Q: What does r2SCAN meta-GGA give for MnZrS3 [P2_1/m]?
A: The average volume per atom is 18.9 Å³ per atom.

Task: estimate the HISS result for the (100) surface of Ba2Pt2In [C2/c] (10.1 Å film) (remark: doubtful: it includes the strain energy of another functional's geometry).
Answer: surface energy 0.57 J/m²

Q: What does r2SCAN+D3(BJ)-ATM+SOC give for a 2D form of ordered InSe0.5S0.5 [P6_3mc] (2 layers)?
A: The calculated smallest direct gap is 1.660 eV.

Task: estimate the PET-OMat-S (machine-learned potential) result for a Cu_Ge center (next to 1 S and 2 Se) in Ge7S3SeTe3 [P1] (1 in 14) (remark: doubtful).
Answer: substitution energy E_sub 0.10 eV

Q: What does DFT-LDA give for the ordered AlP0.5As0.5 (1 0 0) surface [Pca2_1] (10.2 Å film)?
A: The valence band maximum below the vacuum level is 5.71 eV.

Task: estimate the DFT (PBEsol) result for the (11-20) surface of YAgAl4Ge2 [R-3m] (6.3 Å film).
Answer: workfunction 4.01 eV

Task: estimate the SevenNet-l3i5 (machine-learned potential) result for Ca6Mg3Cu10Au2Ga9 [P2] (far pair).
Answer: pair interaction energy E_int (negative values indicate attraction) -0.327 eV

Q: What does DFT (PBEsol) give for CrMn3Ni2 [Amm2] (remark: doubtful: the cell and its end members may not have kept one structure)?
A: The energy of mixing ΔE_mix (reference states: CrNi5 and CrMn5, both in space group Amm2) is -0.255 meV per atom.

Q: What does TASK give for the SrSeO3 (1 0 0) surface [P2_1/m] (16.9 Å film)?
A: The valence band maximum below the vacuum level is 5.13 eV.

Q: What does DFT-LDA give for Fe2IrRh3Pt3 [Cm] (remark: not the ground state; doubtful: it includes the strain energy of another functional's geometry)?
A: The energy of mixing ΔE_mix (reference states: Fe2Ir4Pt3 and Fe2Rh4Pt3, both in space group C2/m) is -9.723 meV per atom.

Q: What does r2SCAN+SOC give for a Cd_Mg center (site 2 of 3) in Mg6LaCu2 [P4/mmm] (1 in 24) (remark: doubtful: it includes the strain energy of another functional's geometry)?
A: The substitution energy E_sub is -0.31 eV.

Q: What does r2SCAN meta-GGA give for the CoPt (11-20) surface [R3m] (5.3 Å film)?
A: The surface energy is 2.04 J/m².